Crystal	Case	Theory	Remark	Result
Si-H cleavage by H2O(l) in SiH(SiH3)2-H (cluster model for Si)	3 further explicit waters, in pure water, associative path	ωB97M-V/C-PCM//B3LYP-D4	this method missed its lab check	ΔG of the reactant complex vs. separated reactants (25 °C) 28.5 kJ mol⁻¹; Gibbs free energy of the intermediate (adduct) relative to the separated reactants at 25 °C 130.5 kJ mol⁻¹; TS2 free energy referenced to the infinitely separated reactants (Si–H bond rupture and 2-fold H transfer, 25 °C) 137.3 kJ mol⁻¹; Gibbs free energy of the product complex relative to the separated reactants at 25 °C -22.7 kJ mol⁻¹
Sn-doped antipolar orthorhombic Pbca Hf0.5Zr0.5O2 with 6.25% of the cation sites occupied by Sn	stress-free, one quasi-random Hf15Zr15Sn2O64 cell	DFT-r2SCAN	not checked against measurements	energy difference from the polar Pca2_1 phase, E − E(Pca2_1) -10.7 meV per formula unit
C2 adsorbed on the Si-terminated NbSi2(10-12) surface	-	rev-vdW-DF2	-	nearest surface Si distance from adsorbate C 1.80 Å; nearest surface Nb distance from adsorbate C 2.31 Å; intra-adsorbate C–C bond length 1.34 Å
silicon dangling bond backed by one germanium, one oxygen and one silicon atom near the interface of HfO2/SiO2 on Si0.75Ge0.25(001) strained to the silicon lattice	0.6 Å into the Si0.75Ge0.25 from interface 1, the upper (001) face of Si0.75Ge0.25 against SiO2, total charge 0, reaction: Si-H + NH3 → Si-NH2 + H2	r2SCAN+rVV10 + transition-state theory with a kT/h prefactor	one path at one site in one model; an end point may not be fully relaxed; the products have a lower arrangement; not checked against measurements	log10 of the ZPE-corrected reverse rate constant in s⁻¹ at 125 °C 0.7; log10 of the ZPE-corrected reverse rate constant in s⁻¹ at 400 °C 5.9